DFT results

compound  symmetry  theory  magnetic polarization J [T]
Tl3CdNp2O9  P-3m1  DFT (r2SCAN)  0.049